ordered In0.25Al0.75As in P-43m, cubic, Pt substituting for In (Pt_In), alloy with ordered site occupancies, growth conditions best suited to forming the defect, μ_Pt − μ_Pt(elemental) = -1.24 eV, μ_In − μ_In(elemental) = -0.51 eV | r²SCAN with HSE06 band edges (remark: not checked against measurements) | formation energy E_f of the defect with charge +2 for a Fermi level at the top of the valence band: 2.14 eV | formation energy E_f of the defect with charge +1 for a Fermi level at the top of the valence band: 2.24 eV | formation energy E_f of the defect with charge 0 for a Fermi level at the top of the valence band: 2.78 eV | formation energy E_f of the defect with charge -1 for a Fermi level at the top of the valence band: 3.97 eV | formation energy E_f of the defect with charge -2 for a Fermi level at the top of the valence band: 5.63 eV | formation energy E_f of the defect with charge -3 for a Fermi level at the top of the valence band: 7.71 eV
ordered Ga0.5Al0.5Sb in P-4m2, tetragonal, Ru substituting for Ga (Ru_Ga), alloy with ordered site occupancies, growth conditions best suited to forming the defect, μ_Ru − μ_Ru(elemental) = -1.3 eV, μ_Ga − μ_Ga(elemental) = -0.41 eV | r²SCAN+rVV10 with HSE06 band edges (remark: not checked against measurements) | formation energy E_f of the defect with charge +1 for a Fermi level at the top of the valence band: 2.73 eV | formation energy E_f of the defect with charge 0 for a Fermi level at the top of the valence band: 3.28 eV | formation energy E_f of the defect with charge -1 for a Fermi level at the top of the valence band: 4.15 eV | formation energy E_f of the defect with charge -2 for a Fermi level at the top of the valence band: 5.33 eV | formation energy E_f of the defect with charge -3 for a Fermi level at the top of the valence band: 7.20 eV | defect formation enthalpy with the Fermi energy at midgap: 3.28 eV
HfZrO4 in P-1, Ca on Zr's site, an ordered alloy, in the growth that favours it most, with chemical potentials relative to the elements of -5.74 eV for Ca and -9.04 eV for Zr | r²SCAN with HSE06 band edges (remark: not checked against measurements) | formation energy E_f of the defect with charge 0 for a Fermi level at the top of the valence band: 3.47 eV | formation energy E_f of the defect with charge -2 for a Fermi level at the top of the valence band: 5.68 eV | defect formation enthalpy with the Fermi energy at midgap: 0.30 eV
CuAu-I Ga0.5Al0.5As, Ir substituting for Ga (Ir_Ga), alloy with ordered site occupancies, growth conditions best suited to forming the defect, μ_Ir − μ_Ir(elemental) = -1.11 eV, μ_Ga − μ_Ga(elemental) = -0.62 eV | r²SCAN with HSE06 band edges (remark: not checked against measurements) | formation energy E_f of the defect with charge +2 for a Fermi level at the top of the valence band: 2.14 eV | formation energy E_f of the defect with charge +1 for a Fermi level at the top of the valence band: 2.42 eV | formation energy E_f of the defect with charge 0 for a Fermi level at the top of the valence band: 3.10 eV | formation energy E_f of the defect with charge -1 for a Fermi level at the top of the valence band: 4.18 eV | formation energy E_f of the defect with charge -2 for a Fermi level at the top of the valence band: 6.05 eV | formation energy E_f of the defect with charge -3 for a Fermi level at the top of the valence band: 8.43 eV
tetragonal PTO in P4mm, tetragonal, Li in an interstitial position (Li_i), best-case growth conditions for incorporation, μ_Li = -2.26 eV with the elemental standard state as zero | r²SCAN with HSE06 band edges (remark: a lower state may be missing; not checked against measurements) | formation energy E_f of the defect with charge +1 for a Fermi level at the top of the valence band: -0.47 eV | defect formation enthalpy with the Fermi energy at midgap: 1.06 eV
ordered In0.25Al0.75P in P-43m, cubic, Y substituting for In (Y_In), alloy with ordered site occupancies, growth conditions best suited to forming the defect, μ_Y − μ_Y(elemental) = -3 eV, μ_In − μ_In(elemental) = 0 eV | r²SCAN with HSE06 band edges (remark: not checked against measurements) | formation energy E_f of the defect with charge 0 for a Fermi level at the top of the valence band: 2.12 eV | defect formation enthalpy with the Fermi energy at midgap: 2.12 eV
rutile TiO2 in P42/mnm, Zn on Ti's site, in the growth that favours it most, with chemical potentials relative to the elements of -2.35 eV for Zn and -7.76 eV for Ti | r²SCAN with HSE06 band edges (remark: not checked against measurements) | formation energy E_f of the defect with charge 0 for a Fermi level at the top of the valence band: 3.48 eV
ordered AlSb0.75As0.25 in P-43m, cubic, B substituting for Sb (B_Sb), alloy with ordered site occupancies, growth conditions best suited to forming the defect, μ_B − μ_B(elemental) = -0.1 eV, μ_Sb − μ_Sb(elemental) = -0.48 eV | r²SCAN+rVV10 with HSE06 band edges (remark: not checked against measurements) | formation energy E_f of the defect with charge -2 for a Fermi level at the top of the valence band: 3.53 eV | defect formation enthalpy with the Fermi energy at midgap: 2.10 eV